Computed values

pristine (100) surface of TiN, reaction Mo(CO)6 → Mo(CO)5* + CO* at a full inhibitor layer of octylphosphonic acid (bound by OctPO3H2 → PC8H18O3* + ½ H2; 5.0 per nm²), surface cell area 1.78 nm²
functional: rev-vdW-DF2//r²SCAN+rVV10
remark: not checked against measurements; a surface atom is drawn up, over an unknown barrier; from a constrained structure, not a true saddle; its electronic state is in doubt
activation barrier (from the adsorbed state): 6.17 eV

Si(100)-(2×1), with one Cl on each dimer atom, reaction Ru(PhEt)(Et-chd) → Ru(PhEt)* + Et-chd (Ru(PhEt)(Et-chd) = (1-ethyl-1,4-cyclohexadiene)(ethylbenzene)ruthenium), 1.18 nm² cell
functional: r²SCAN+rVV10
remark: this method missed its lab check on barriers; a lower path may exist; a spin crossing wasn't calculated; an electron probably moves on adsorption; crowded by its periodic images
activation barrier (from the adsorbed state): 1.86 eV

product state of O-H* + Ru(EtCp)(dmpd) → O-Ru(EtCp)* + Hdmpd on a-HfO2 at 6.7 OH nm⁻², reaction Ru(EtCp)* + H2 → RuH* + EtCpH, surface cell area 1.19 nm²
functional: rev-vdW-DF2//r²SCAN+rVV10
remark: not checked against measurements; from a constrained structure, not a true saddle; one patch of a glass that a learned potential made; the reference surface relaxed to a lower form
activation barrier (from the adsorbed state): 0.68 eV
transition-state energy (relative to the separated reactants): 0.50 eV

amorphous WO3 with 4.1 OH per nm² (a model of tungsten's native oxide), reaction C4H10O3P* + H2 → BuPO3H2 + H* at a full inhibitor layer of butylphosphonic acid (bound by BuPO3H2 + OH* → PC4H10O3* + H2O; 1.4 per nm²), 1.46 nm² cell
functional: ωB97M-V//r²SCAN+rVV10
remark: r2SCAN+rVV10 missed its lab check on layers' densities and losses; a lower path may exist; one patch of a glass that a learned potential made
activation barrier (from the adsorbed state): 2.47 eV
transition-state energy (relative to the separated reactants): 2.35 eV

bare c-TaN(100) (distorted), reaction aniline → NHPh* + H* (by N-H scission, on the surface's metal atoms), surface cell area 1.54 nm²
functional: optB88-vdW//r²SCAN+rVV10
remark: r2SCAN+rVV10 missed its lab check on barriers; a structure isn't fully relaxed; its electronic state is in doubt; the ideal slab's distortion is peculiar to this cell
activation barrier (from the adsorbed state): 1.41 eV
transition-state energy (relative to the separated reactants): -0.74 eV

model native oxide of Mo: a-MoO3, 4.1 OH nm⁻², reaction Mo(MeCp)(CO)2(NO) → Mo(MeCp)(CO)(NO)* + CO (Mo(MeCp)(CO)2(NO) = dicarbonyl(methylcyclopentadienyl)(nitrosyl)molybdenum), surface cell area 1.46 nm²
functional: r²SCAN+rVV10
remark: this method missed its lab check on barriers; from a constrained structure, not a true saddle; one patch of a glass that a learned potential made
activation barrier (from the adsorbed state): 0.63 eV
transition-state energy (relative to the separated reactants): -0.49 eV

Mo(110), with half a layer of O in threefold hollows (2×1), reaction MoO2Cl2 → MoO2Cl* + Cl*, 1.12 nm² cell
functional: RPBE//r²SCAN+rVV10
remark: r2SCAN+rVV10 missed its lab check on barriers; a bond of the adsorbed molecule is much longer than in the gas; a lower path may exist; its electronic state is in doubt; other bonds change too; the path was followed in a higher electronic state
activation barrier (from the adsorbed state): 0.32 eV

1 ML H(fcc)/Ru(0001), reaction Ru(tmm)(CO)3 → Ru(CO)3* + tmm* (Ru(tmm)(CO)3 = tricarbonyl(trimethylenemethane)ruthenium), surface cell area 1.01 nm²
functional: RPBE//r²SCAN+rVV10
remark: r2SCAN+rVV10 missed its lab check on barriers; the saddle may be that of another motion
activation barrier (from the adsorbed state): 2.71 eV
transition-state energy (relative to the separated reactants): 3.00 eV

non-crystalline SiO2 with an areal fluorine density of 4.1 atoms nm⁻², reaction MoOCl4 → MoOCl3* + Cl*, surface cell area 1.45 nm²
functional: HSE06-D3(BJ)//r²SCAN+rVV10
remark: r2SCAN+rVV10 missed its lab check on barriers; one patch of a glass that a learned potential made; the slab has a lower form
activation barrier (from the adsorbed state): 2.85 eV
transition-state energy (relative to the separated reactants): 1.97 eV

non-crystalline TiO2 with 4.1 surface OH groups per square nanometer, reaction Mo(C6H6)2 → Mo(C6H6)* + C6H6, surface cell area 1.46 nm²
functional: optB88-vdW//r²SCAN+rVV10
remark: r2SCAN+rVV10 missed its lab check on barriers; a lower path may exist; a spin crossing wasn't calculated; an electron probably moves on adsorption; one patch of a glass that a learned potential made; the adsorbed molecule is an ion; the saddle covers only part of the step; the saddle may be that of another motion
activation barrier (from the adsorbed state): 1.18 eV

model of the native oxide film on cobalt, wurtzite CoO(0001) with bridging OH at a surface density of 5.7 nm⁻², reaction Mo(C6H6)2 → C12H11Mo* + H* (by C-H scission), surface cell area 1.40 nm²
functional: HSE06-D3(BJ)//r²SCAN+rVV10
remark: r2SCAN+rVV10 missed its lab check on barriers; a lower path may exist
activation barrier (from the adsorbed state): 2.26 eV

bare W(110), reaction Mo(PhEt)2 → C16H19Mo* + H* (by C-H scission; Mo(PhEt)2 = bis(ethylbenzene)molybdenum) at a full inhibitor layer of aniline (bound by aniline → C6H6N* + ½ H2; 2.7 per nm²), less one molecule per cell,, 1.48 nm² cell
functional: r²SCAN+rVV10
remark: not checked against measurements; crowded by its periodic images
activation barrier (from the adsorbed state): 0.25 eV

β-Si3N4(0001) with 6.0 Si-H and 6.0 NH per nm², reaction N-H* + Ru(EtCp)2 → N-Ru(EtCp)* + EtCpH (Ru(EtCp)2 = bis(ethylcyclopentadienyl)ruthenium), 1.50 nm² cell
functional: optB88-vdW//r²SCAN+rVV10
remark: r2SCAN+rVV10 missed its lab check on barriers
activation barrier (from the adsorbed state): 2.89 eV
transition-state energy (relative to the separated reactants): 1.96 eV

clean (111) surface of copper, reaction C4H3S* + H2O → thiophene + OH* at a full inhibitor layer of thiophene (bound by thiophene → C4H3S* + ½ H2; 4.7 per nm²), surface cell area 1.48 nm²
functional: r²SCAN+rVV10
remark: this method missed its lab check on layers' densities and losses; a higher saddle may lie on the way; includes a rearrangement of the surface; other bonds change too; the reference surface relaxed to a lower form; the surface rearranged as it relaxed
activation barrier (from the adsorbed state): 0.87 eV

hydroxylated monoclinic ZrO2(-111), with 4.5 bridging OH per nm², carrying the product of O-H* + MoCp2H2 → O-MoH2(C5H5)* + CpH, reaction MoH2(C5H5)* + H2 → MoH3* + CpH, surface cell area 1.33 nm²
functional: optB88-vdW//r²SCAN+rVV10
remark: not checked against measurements; the saddle covers only part of the step
activation barrier (from the adsorbed state): 0.63 eV
transition-state energy (relative to the separated reactants): 0.48 eV
largest barrier from a minimum on the path itself: 0.64 eV

Cu2O(100) with 5.6 bridging OH per nm² (a model of copper's native oxide), carrying the product of O-H* + Ru(EtCp)(dmpd) → O-Ru(EtCp)* + Hdmpd, reaction Ru(EtCp)* + H2 → RuH* + EtCpH, surface cell area 1.43 nm²
functional: HSE06-D3(BJ)//r²SCAN+rVV10
remark: not checked against measurements; a spin crossing wasn't calculated; its electronic state is in doubt; the precursor's own reaction is doubtful
activation barrier (from the adsorbed state): 1.33 eV
transition-state energy (relative to the separated reactants): 1.21 eV
largest barrier from a minimum on the path itself: 1.14 eV

amorphous RuO2 film on Ru(0001) bearing 3.8 OH/nm² (model of the native oxide on Ru), reaction O-H* + Hf(NEtMe)4 → O-Hf(NEtMe)3* + HNEtMe (Hf(NEtMe)4 = tetrakis(ethylmethylamido)hafnium), surface cell area 1.57 nm²
functional: r²SCAN+rVV10
remark: this method missed its lab check on barriers; a lower path may exist; a lower, reacted state exists; a structure isn't fully relaxed; includes a change of the surface's moments; includes a rearrangement of the surface; one patch of a glass that a learned potential made
activation barrier (from the adsorbed state): 0.30 eV

clean (111) surface of platinum, reaction Hf(MeCp)2Me(OMe) → Hf(MeCp)2(OMe)* + Me* (Hf(MeCp)2Me(OMe) = methoxo(methyl)bis(methylcyclopentadienyl)hafnium), surface cell area 1.07 nm²
functional: optB88-vdW//r²SCAN+rVV10
remark: r2SCAN+rVV10 missed its lab check on barriers; a higher saddle may lie on the way; an approximate top, which may be no true saddle; its electronic state is in doubt; the saddle may be that of another motion
activation barrier (from the adsorbed state): 0.26 eV
transition-state energy (relative to the separated reactants): -1.64 eV

clean C54-TiSi2(001), reaction C6H6N* + H2O → aniline + OH* at a full inhibitor layer of aniline (bound by aniline → C6H6N* + H*; 4.5 per nm²), surface cell area 1.57 nm²
functional: optB88-vdW//r²SCAN+rVV10
remark: r2SCAN+rVV10 missed its lab check on layers' densities and losses; a higher saddle may lie on the way; a lower path may exist; the saddle may be that of another motion; the slab has a lower form
activation barrier (from the adsorbed state): 0.89 eV
transition-state energy (relative to the separated reactants): 0.08 eV

GaN(0001), with OH on three in four of the top Ga atoms and H2O on the rest, reaction O-H* + Ru(EtCp)2 → O-Ru(EtCp)* + EtCpH (Ru(EtCp)2 = bis(ethylcyclopentadienyl)ruthenium), 1.05 nm² cell
functional: optB88-vdW//r²SCAN+rVV10
remark: r2SCAN+rVV10 missed its lab check on barriers; a lower path may exist; the polar slab has an unscreened field; the slab has a lower form
activation barrier (from the adsorbed state): 2.27 eV
transition-state energy (relative to the separated reactants): 1.27 eV

hydroxylated wz-ZnO(0001) slab with a bridging OH surface density of 5.6 nm⁻², reaction Mo(CO)6 → MoC6O6* (in which the surface's O-H bond parts), surface cell area 1.08 nm²
functional: optB88-vdW//r²SCAN+rVV10
remark: r2SCAN+rVV10 missed its lab check on barriers; the polar slab has an unscreened field
activation barrier (from the adsorbed state): 0.27 eV
transition-state energy (relative to the separated reactants): -0.30 eV

pristine (100) surface of TiC, reaction C4H9S* → C4H9* + S* at a full inhibitor layer of butanethiol (bound by BuSH → C4H9S* + H*; 2.5 per nm²), surface cell area 1.21 nm²
functional: rev-vdW-DF2//r²SCAN+rVV10
remark: r2SCAN+rVV10 missed its lab check on layers' densities and losses
activation barrier: 0.70 eV